Formula & Case & Functional & Remark & Stable charge state for E_F from E_V to E_C in Si0.75Ge0.25 [e] \\
\hline
Ge on Si's site near the interface of SiO2 on Si0.75Ge0.25(001) strained to Si & 5.5 Å into the amorphous SiO2 from interface 2, at a site bonded to 4 O & TASK & one site in one model; shallow levels aren't counted & 0.00 \\